carbon interstitial in an asymmetric Σ27 CSL boundary of fcc rhodium, misorientation angle 35.4°, boundary planes (1 -4 1)/(-11 -4 5) (site no. 41 of 129 in order of increasing energy from a machine-learning potential, 1.09 solutes per nm²) was studied in LAK + Landauer transport (remark: the same calculation in r2SCAN missed its lab check on pure metals' clean boundaries), where its solute-induced increase in specific grain boundary resistance equals 0.026 fΩ m², its RA equals 0.458 fΩ m², its 1 − T̄ for electrons incident from the (1 -4 1) grain (T̄ = mean transmission probability) equals 52.4 %, its 1 − T̄ for electrons incident from the (-11 -4 5) grain (T̄ = mean transmission probability) equals 51.9 % and its areal Landauer conductance equals 1.138 ×10¹⁵ S/m². Within B2GP-PLYP-D3(BJ)//ωB97X-D3(BJ), the gas-phase dissociative ionization e⁻ + B(CF3)Cl2 → BCl2 + CF3⁺ + 2 e⁻ (remark: not checked against measurements) is found to have a 0 K thermochemical threshold energy of 13.27 eV. Within B2GP-PLYP-D3(BJ)//ωB97X-D3(BJ), gaseous IrClBr3 (name: tribromochloroiridium) (remark: not checked against measurements) is found to have an anion VDE of 4.44 eV. Within r²SCAN, a defect pair of H at an interstitial site and H at an interstitial site (H_i–H_i) in zinc-blende Si0.5Ge0.5 (an ordered alloy, charge 0, C2v symmetry, local vibrational mode: the highest of 4, mainly a stretch of H-H) is found to have a kinetic energy distribution (KED) fraction for one of the two H atoms in the defect of 0.50, a mode kinetic energy fraction on the second of the defect's two H atoms of 0.50 and an angular deviation from ⟨110⟩ of the motion of one atom of the defect's hydrogen pair of 4 °. Within ωB97X-D3(BJ), the gas-phase reaction Al(CH3)3 + cyclo[OSiH2OSiH2OSiH2OSiH2] → Al(OSiH2OSiH2OSiH2OSiH2CH3)(CH3)2 (second reactant: a molecular model of a siloxane ring of four Si; surface modeled: silica) is found to have a r(Al–C) of the reacting bond in the first reactant of 1.96 angstrom, a MBO of the reacting Al–C bond in reactant 1 of 1.05, a first reactant's Hirshfeld charge on aluminum of 0.59 e, a length of the silicon–oxygen bond that reacts in the second reactant of 1.63 angstrom, a Mayer bond order of the reacting Si-O bond in the second reactant of 1.12 and a Si Hirshfeld charge (reaction site, second reactant) of 0.5 e. Within scalar-relativistic r2SCAN, an isolated system of one neutral lutetium atom and one neutral iridium atom (classical trajectories on the repulsive branch of the lowest potential curve found, Ir impinging on stationary Lu, laboratory impact energy) (remark: not checked against measurements) is found to have an elastic stopping cross section at 210 eV of 522 eV Å², an elastic stopping cross section at 630 eV of 1080 eV Å², an elastic stopping cross section at 2099 eV of 2220 eV Å² and an elastic stopping cross section at 6296 eV of 3970 eV Å². An In atom (bonded to 6 O; 3.70 Å from the defect) at an O vacancy holding one H (charge +1; as H on metal; the missing O was bonded to 2 In and 1 Zn; nearest metals In at 1.9 Å, Zn at 2.3 Å, In at 2.6 Å, Ga at 2.9 Å and Ga at 3.3 Å) in In-Ga-Zn oxide (amorphous, 3:2:1 metal atomic ratio) was studied in HSE06 on r2SCAN geometries (remark: such values missed their lab check, which had only other elements; a learned potential made the glass; includes a lasting rearrangement of the glass; the sign means little, as η is near 1), where its ¹¹⁵In nuclear quadrupole coupling constant (C_Q) equals -166 MHz. Zn(C2H5)2* → Zn(C2H5)* + C2H5* on Mo(110) precovered with 14.3 Zn atoms/nm² (A = 1.12 nm²) was studied in harmonic transition-state theory on RPBE//rev-vdW-DF2 (remark: may be too fast, as any rise to the separated fragments isn't counted), where its log10 of the reactive sticking coefficient at 300 °C equals -8.9. Within r²SCAN, P at the F position (P_F) in tetragonal magnesium fluoride is found to have a closest phosphorus–fluorine distance, charge state +4 of 1.60 angstrom, a P off-site displacement, q = +4 of 1.50 angstrom, a closest phosphorus–fluorine distance, charge state +3 of 1.63 angstrom, a P off-site displacement, q = +3 of 1.50 angstrom, a closest phosphorus–fluorine distance, charge state +2 of 1.70 angstrom and a P off-site displacement, q = +2 of 1.37 angstrom. Within transition-state theory on ωB97M-V//r2SCAN+rVV10, the reaction Hacac → acac* + H* (by O-H scission, opening one of the surface's Si-N bonds; Hacac = acetylacetone (enol)) on amorphous Si3N4 with surface densities of 4.3 NH2 and 4.3 NH per nm² (A = 1.16 nm², P = 10 Pa) (remark: r2SCAN+rVV10 missed its lab check on sticking probabilities; its edge-sharing tetrahedra may be unusually reactive; one patch of a glass that a learned potential made; the slab has a lower form; with estimated vibrations) is found to have a log10 of the surface reaction rate constant relative to the adsorbed state, k in s⁻¹, T = 250 °C of 8.6. electron-impact cracking of NFCl gas to NF⁺ + Cl + 2e⁻ was studied in r2SCAN-D4//ωB97X-D3(BJ) (remark: not checked against measurements), where its 0 K thermochemical threshold energy equals 14.58 eV. Within DFT-LDA, P42/nmc tetragonal HfO2, La on 6.25% of cation sites, compensating O vacancies on 1.56% of O sites (σ = 0, single SQS configuration, Hf30La2O63) (remark: the same calculation in r2SCAN+rVV10 missed its lab check; the tetragonal cell is distorted, and is tetragonal only on average) is found to have a total energy relative to the ferroelectric orthorhombic phase (Pca21) of 21.4 meV per formula unit. Within r²SCAN, Ru at an interstitial site (Ru_i) in ordered Ga0.125Al0.875N (Cm) (ordered alloy) (remark: the spin is unsure; a lower state may be missing) is found to have an unpaired electron count at charge +3 of 1, an unpaired electron count at charge +2 of 0.0, an unpaired electron count at charge +1 of 1, an unpaired electron count at charge -1 of 1, an unpaired electron count at charge -2 of 0.0 and a local magnetic moment on the Ru atom in charge state +3, within its PAW sphere of 0.64 Bohr magnetons. Within GGA-PBEsol, P at an interstitial site (P_i) in zinc-blende boron nitride (defect charge of +1) is found to have a P self-force constant along the softest principal axis of 34.6 eV/Å², an on-site force constant of P along the intermediate principal axis of 43.5 eV/Å² and an on-site force constant of P along the stiffest direction of 46.8 eV/Å². The reaction O-H* + HfCl4 → O-HfCl3* + HCl at a full inhibitor layer of ethanol (bound by EtOH + OH* → C2H5O* + H2O; 4.1 per nm²), less one molecule per cell, on amorphous TiO2 surface with an OH density of 4.1 nm⁻² (supercell area of 1.46 nm²) was studied in ωB97M-V//r2SCAN+rVV10 (remark: not checked against measurements; from a constrained structure, not a true saddle; one patch of a glass that a learned potential made; the products lie above the transition state), where its transition-state energy referenced to the reactants at infinite separation equals -1.20 eV and its E_TS(inhibited) − E_TS(uninhibited), each at its best site equals 0.24 eV. Within rev-vdW-DF2, AlCl_ads + H_ads → Al_ads + HCl_ads on the (111) surface of iridium (remark: this method missed its lab check; no saddle was found on the path) is found to have a barrier along the proposed path, relative to the separately adsorbed reactants of 2.17 eV.